Calculated properties

Formula; Symmetry; Case; Theory; Remark; Result
GaFeY2C(001) surface; P4/mmm, #123; terminated by a half-occupied layer of FeGa, with Y2C beneath; r2SCAN; -; "outward relaxation of surface Fe atoms relative to the slab center -0.12 Å; outward relaxation of surface Ga atoms relative to the slab center -0.02 Å"
Cu3Er2RbS5(001) surface; Cmcm, #63; terminated by a half-occupied layer of RbCuS, with S beneath, from the bulk band edges; r2SCAN; 4f levels left out; ionisation energy 3.9 eV
Cd3MgS4; P-43m, #215; vanadium on the magnesium site; HSE06; -; "trap level E_t − E_v (+1/0) 2.00 eV; trap depth E_c − E_t (+1/0) 0.70 eV"
CdMg5S6; C2/m, #12; interstitial sulfur (S(i)); HSE06; -; "trap level E_t − E_v (+1/0) 0.28 eV; trap depth E_c − E_t (+1/0) 2.79 eV"
indium tellurate (In2TeO6); P321, #150; (11-20) facet, terminated by 2 In, with 2 O beneath, from the bulk band edges; r2SCAN; -; ionisation energy 7.4 eV
Rb2GeS3; C2/m, #12; -; r2SCAN+rVV10 with HSE06 band edges; only lower bounds; n-type Fermi-level limit below the conduction band edge 0.26 eV
c-silicon; -; chromium–tin complex (Cr(i)–Sn(Si)); HSE06; shallow levels aren't counted; charge state stable across the entire band gap 1 e
SnZn2SiP4(101) surface; I-4, #82; Zn-terminated, with P beneath and, on the other side, P-terminated, with Zn beneath; r2SCAN; -; "mean surface excess energy per unit area 1.09 J/m²; isotropic part of the mean tensile surface stress 1.1 N/m"
stannite-type copper zinc germanium selenide; -; lithium on the zinc site (Li(Zn)); HSE06; -; "trap level E_t − E_v (0/-1) 0.04 eV; trap depth E_c − E_t (0/-1) 0.88 eV"
W(S0.375Se0.625)2; P63/mmc, #194; random solid solution; HSE06; -; calculated VBM–CBM gap 1.5 eV
ZnCaSrP2; Cmc21, #36; phosphorus monovacancy (V(P)), Wyckoff position 4a (0, 0.42, 0.8); r2SCAN with HSE06 band edges; further charges may be stable; "trap level E_t − E_v (+2/+1) 0.15 eV; trap depth E_c − E_t (+2/+1) 0.85 eV"
BiBa2SbO6; R-3, #148; nitrogen on the oxygen site (N(O)); r2SCAN with HSE06 band edges; -; "number of unpaired electrons in the +1 charge state 0.00; number of unpaired electrons in the 0 charge state 1; number of unpaired electrons in the -1 charge state 0.00"